Compound & Space group & System & Method & Remark & Result \\
\hline
Cu3Au-type Pt3In & - & Sb_In, 1 in 8 & r2SCAN & - & DOS within ~0.4 eV of E_F 0.613 states/eV per atom \\
FeAl2 & Fd-3m & neutral Al vacancy (12-fold site), 24-atom cell & PBEsol+DMFT & - & largest persistent d-electron local moment in the paramagnet 0.526 μ_B; maximum instantaneous local moment of a d shell 1.801 μ_B \\
Mo2Ir3Co3 & Pm & neutral Ir_Co (site 1 of 3), 32-atom cell & PBEsol & - & DOS within ~0.4 eV of E_F 0.816 states/eV per atom; degree of spin polarisation around E_F 2.77 %; cell spin magnetic moment 3.418 μ_B; largest local spin magnetic moment μ_spin 0.667 μ_B \\
TiPtPdAu & I-4m2 & (1 0 0) surface, 5.9 Å film & PBEsol & - & surface energy σ 2.26 J/m^2 \\
ordered CaS0.8Se0.2 & C2/m & (0 1 0) surface, 8.0 Å film & PBEsol & - & VBM depth below vacuum 4.50 eV \\
CaCuO2 & Cmcm & (001) surface, 3.8 Å film & r2SCAN & - & average nearest-neighbor distance 1.941 Å; distance between the top and bottom atomic planes of the slab 2.279 Å; minimum distance between any two atoms 1.817 Å \\
Sc3NiCu2 & Cmmm & (010) surface, 13.4 Å film & HSE06 & - & vacuum work function 3.44 eV \\
Ta3WS6Te2 & P1 & P_S (next to 2 Ta and 1 W), 1 in 24 & rVV10 & - & cell length a 3.371 Å; cell length b 5.907 Å; c-axis lattice parameter 13.53 Å; average bond length at the dopant site (3 nearest neighbors) 2.478 Å; change in average atomic volume -0.336 % \\
MgAu5Cu4 & P4/mmm & (1 1 0) surface, 9.0 Å film & PBEsol & doubtful & DOS within ~0.2 eV of E_F 0.267 states/eV per atom \\
ordered GeSe0.5Te0.5 & Cm & (0 1 0) surface, 8.1 Å film & PET-MAD-S 1.6 (machine-learned potential) & - & surface energy σ 0.29 J/m^2 \\
TlSe-type KInS2 & - & - & HSE06 & - & formation energy from the elements -1.04 eV atom⁻¹ \\
NbRhAu & I4mm & (1 1 0) surface, 4.7 Å film & PBEsol & - & DOS within ~0.2 eV of E_F 0.853 states/eV per atom \\
ZrTa7C4 & P3m1 & - & HSEsol & doubtful & ΔH_mix relative to Zr2C (P-3m1) and Ta2C (P-3m1) 14.33 meV per atom \\
ordered Ag2HgSnSe1.5S0.5Te2 & Cm & - & vdW-DF-cx & - & calculated band gap E_g 0.00 eV \\
InGa5AlAs7 & R3m & neutral V_Ga (site 2 of 5), 42-atom cell & r2SCAN+D3(BJ)-ATM & doubtful: the moment doesn't fit the electron count, so bands are partly filled on this k-mesh & cell spin magnetic moment 1.424 μ_B; largest local spin magnetic moment μ_spin 0.208 μ_B \\
Mo3Cr & P4/mmm & - & HSE06 & doubtful & DOS within ~0.2 eV of E_F 0.324 states/eV per atom \\